DFT results

[rev-vdW-DF2] SiI2OC(CH3)(CHC(CH3)(O)) adsorbate on the Ni/Si-terminated (111) surface of NiSi (remark: some starts fell apart, so it may be short-lived): O-Si bond length within the adsorbate = 1.64 Å, longest Si-I bond length within the adsorbate = 2.50 Å
[PBE0-D3(BJ) on r2SCAN+rVV10 geometries] porous organosilicate glass (SiCOH) with two methyl groups to three Si (modelled as Si27C18O45H54), reaction Si-CH3 + HCl → Si-Cl + CH4 of one molecule with one Si-CH3 bond, at one 1.83 Å bond picked as typical, with the attacked Si bonded to 3 O and 1 C, and the leaving C to 3 H and 1 Si at angles of 110°, 110° and 112° to the bond (remark: the glass is a bond-switching model): theoretical gap of the cell at Γ (before the molecule comes) = 7.82 eV, theoretical gap of the cell at Γ (with the molecule beside it, before it reacts) = 7.85 eV, theoretical gap of the cell at Γ (at the transition state) = 6.82 eV, theoretical gap of the cell at Γ (in the product) = 7.87 eV
[r2SCAN ΔSCF on HSE06 geometries] SiO2 on polar 4H-SiC surfaces, Si atom (bonded to 1 H at 1.48 Å and 3 C at 1.84 to 1.88 Å; bonded to the added H; 0.9 Å into the 4H-SiC from the interface at the Si face (0001) of 4H-SiC) at interstitial H (charge +1; 0.6 Å into the amorphous SiO2 from the interface at the Si face (0001) of 4H-SiC) in a stack (remark: atoms' shifts narrowly missed their lab check; one small model of the interface; the frozen core made Si's shifts 12% too large in test molecules): core-level Si 2p binding-energy shift (relative to the mean line inside the 4H-SiC without the defect) = 0.43 eV
[LAK ΔSCF on r2SCAN geometries] InGaZnO4 (amorphous, low density, 5.53 g/cm³), O atom (neighbours Ga at 1.87 Å (which has 4 O), Zn at 2.02 Å (4 O), Zn at 2.05 Å (4 O), Ga at 2.13 Å (4 O); 2.53 Å from the defect) at an O vacancy holding two H (charge 0; as two H on metals; the missing O was bonded to 2 In, 1 Ga and 1 Zn; nearest metals Ga at 1.7 Å, Zn at 2.1 Å, In at 2.5 Å, In at 2.8 Å and Ga at 2.9 Å) (remark: not checked against measurements; a learned potential made the glass): core-level O 1s binding-energy shift (relative to its element's mean in the defect-free film) = 0.12 eV
[transition-state theory on r2SCAN+rVV10] hydrogenated amorphous silicon carbonitride (a-SiCN:H, 39 at.% H, Si36N22C28H54 cell), reaction Si-H + HF → Si-F + H2 of one molecule with one Si-H bond, one site selected as typical, initial bond length 1.47 Å, attacked Si linked to 1 H and 3 N, leaving-group H to 1 Si (remark: not checked against measurements; the glass is a bond-switching model; may be several orders of magnitude too high; no tunnelling or back reaction): log10 of the rate constant in s⁻¹ (once the molecule is beside the bond, 25 °C) = -13.3, log10 of the rate per bond in s⁻¹ (in equilibrium with the gas at 1 bar, 25 °C) = -13.4
[scalar-relativistic LDA] Tl + Pb system (two neutral atoms in free space), lowest state found, referenced to the free atoms (remark: not checked against measurements; lacks spin-orbit coupling, which matters here): interaction energy (2 Å apart) = 3.705 eV, interaction energy (2.2 Å apart) = 0.260 eV, interaction energy (2.4 Å apart) = -1.400 eV, interaction energy (2.6 Å apart) = -2.159 eV
[r2SCAN ΔSCF on r2SCAN+rVV10 geometries] amorphous SiO2 surface with OH at an areal density of 4.1 nm⁻², C atom (in a molecule with no bond to the surface; bonded to 3 H and C; 0.7 Å below the adsorbate-free surface's top heavy atom; one of 2 alike) of intact adsorbed (3-aminopropyl)triethoxysilane, areal coverage of 0.69 per square nanometer (remark: its lab check passed, but had no case like this; one small patch, and a learned potential made the glass; the surface is metastable, as it has a lower form): core-level C 1s binding energy (from the vacuum level of the adsorbate-free surface, calibrated to one measured line) = 290.19 eV
[PBEsol ΔSCF on r2SCAN+rVV10 geometries] Ru(0001), with a quarter layer of O in hcp hollows (2×2), surface Ru atom (bonded to H and 9 Ru; 1.2 Å below the adsorbate-free surface's top heavy atom; one of 2 alike) beside reacted SiH3 (split into SiH2 (on O and Ru) and H (on Ru)), coverage 0.99 per nm² (remark: its lab check passed, but had no case like this; other products may be lower): core-level Ru 3d5/2 binding energy (from the Fermi level, calibrated to one measured line) = 279.61 eV, core-level Ru 3d5/2 binding-energy shift (relative to the substrate's own line) = -0.39 eV
[r2SCAN+rVV10] TiO2:Ga (rutile, 2 Ga_Ti + 1 V_O in 8 f.u.), lowest-energy arrangement considered, +2% biaxial epitaxial strain, (110) film, SG P1 (remark: not checked against measurements; for one orientation of the dopants): share of O in the valence band edge = 0.99, share of Ti in the conduction band edge = 0.90, share of O in the conduction band edge = 0.06
[optB88-vdW//rev-vdW-DF2] the reaction cyclo[CH(SiI2)CHCHCHCH]* → cyclo[CH(SiI)CHCHCHCH]* + I* on Si-terminated PtSi(011) (axes b < a < c) (remark: not checked against measurements): reaction energy (each species adsorbed separately) = -0.31 eV
[ωB97M-V//ωB97X-D3(BJ)] gas-phase dissociative ionization e⁻ + AlBr3(PMe3) → AlBr3⁺ + PMe3 + 2 e⁻ (remark: not checked against measurements): thermochemical threshold energy at 0 K = 12.00 eV
[rev-vdW-DF2] reaction Ta(N(CH3)2)3(NH2)* → Ta(N(CH3)2)2(NH2)* + N(CH3)2* on N-terminated ε-TaN(10-11) (remark: this method missed its lab check): activation barrier from the adsorbed reactant = 0.60 eV
[a collision-limit estimate on CCSD(T)//PBE0-D3(BJ)] gas-phase reaction [TiF4]2 → 2 TiF4 (remark: not checked against measurements): log10 of an upper bound on the high-pressure rate constant in s⁻¹ (200 °C) = 12.0, log10 of an upper bound on the high-pressure rate constant in s⁻¹ (300 °C) = 13.0
[r2SCAN-D4/SMD//B3LYP-D4 with no outer waters] ligand substitution [Al(H2O)6]³⁺ + C3H6NO3⁻ → [Al(C3H6NO3)(H2O)4]²⁺ + 2 H2O in water, ligand, in any protonation state: L-serinate (remark: the same calculation in ωB97M-V/SMD missed its lab check; the method's mean absolute error on like measurements is 8.8 log units): log10 of the binding constant at 25 °C = 19.2
[DD-RSH-CAM] rhombohedral yttrium oxyfluoride in #166, substitutional H impurity at the F site (H_{F}) (remark: a charge may not be stable; the carriers may be the host's own): emission width at 300 K (hole capture at charge -1) = 0.75 eV
[r2SCAN+rVV10] free-standing wurtzite (P6_3mc) ZnO(11-20) slab with 14 cation layers, clean surface (remark: not checked against measurements): mean bond length of O bound to 3 cations (at the surface) = 1.89 Å, mean Bader charge of O bound to 3 cations (at the surface) = -1.21 e